1. wurtzite AlN in P63mc, O on N's site next to interstitial H, charge 0, Cs symmetry: PBEsol at r2SCAN's lattice average distance between the defect H atom and 2 neighboring Al atoms 1.704 Å, average distance between the defect O atom and 2 neighboring Al atoms 1.877 Å
2. SiH2(NMe2)2 adsorbed on a free monolayer of MoS2, coverage 0.72 per nm², intact: ωB97M-V//r2SCAN+rVV10 (remark: not checked against measurements) adsorption energy (negative if bound) -0.58 eV
3. the gas-phase reaction RuH2(PF3)4 → RuH(PF3)4 + H: a collision-limit estimate on ωB97M(2)//PBE0-D3(BJ) (remark: not checked against measurements) upper-bound log10 k(p→∞) at 200 °C, with k in s⁻¹ -19.7, upper-bound log10 k(p→∞) at 300 °C, with k in s⁻¹ -13.4, upper-bound log10 k(p→∞) at 400 °C, with k in s⁻¹ -8.9
4. pair of neutral He and Ti atoms in vacuum, lowest electronic state found, relative to the separate atoms: scalar-relativistic LDA (remark: not checked against measurements) interaction energy ΔE_int at 0.6 Å 75.07 eV, interaction energy ΔE_int at 0.7 Å 46.91 eV, interaction energy ΔE_int at 0.8 Å 30.23 eV, interaction energy ΔE_int at 0.9 Å 19.50 eV, interaction energy ΔE_int at 1 Å 12.40 eV, interaction energy ΔE_int at 1.1 Å 7.728 eV
5. CHOH* on Ni/Si-terminated NiSi(111): rev-vdW-DF2 net Bader charge of the adsorbate -1.40 e, Δφ on adsorption at 1.16 nm² per adsorbate -0.48 eV, highest harmonic vibrational frequency of the adsorbate 3471 cm⁻¹
6. Si(111) with each topmost Si atom capped by a single CH3 group, band of the Si-C stretch of CH3 bonded to Si (mixed with the motion of the slab's own bonds; 9 modes per cell), 1.2 nm² cell: PBEsol (remark: not checked against measurements; rough, from few k-points) IR intensity per cell summed over both in-plane directions 0.5 km/mol
7. RuCl4 adsorbed on Ru/Si-terminated CsCl-type RuSi(110): RPBE//rev-vdW-DF2 (remark: the same calculation in rev-vdW-DF2 missed its lab check on binding energies) harmonic free energy of adsorption at 10 Pa and 200 °C -0.90 eV, harmonic free energy of adsorption at 10 Pa and 300 °C -0.61 eV, harmonic free energy of adsorption at 10 Pa and 400 °C -0.33 eV
8. PtSiZr in Pnma, r2SCAN structure, axes b < a < c: r2SCAN + Boltzmann transport with a constant mean free path (remark: not checked against measurements) Δρ⊥/ρ0 (orbital, averaged over three axes, Bλ = 100 T·nm) 4.1 %, Δρ⊥/ρ0 (orbital, averaged over three axes, Bλ = 1000 T·nm) 150 %, longitudinal orbital magnetoresistance Δρ/ρ at Bℓ = 100 T nm, averaged over three axes 1.1 %, longitudinal orbital magnetoresistance Δρ/ρ at Bℓ = 1000 T nm, averaged over three axes 17 %